crystal & system & method & length of the Cu–Cu bond that lengthens most under the load, at the highest stress [Å] & largest inscribed-sphere radius at maximum stress, to the nearest nucleus [Å] & maximum transverse slip between neighbouring atoms at the ideal strength point [Å] \\
\hline
Σ3 (11-1)/(-1-15)[1-10] asymmetric tilt grain boundary in fcc Cu & pulled along its normal at 0 K with the lateral lattice held, 39-site bicrystal 2.5 Å across at its narrowest with boundaries 14 Å apart, 450 eV cutoff, strain counted from the clean bicrystal's length & r2SCAN & 4.15 & 2.2 & 0.6 \\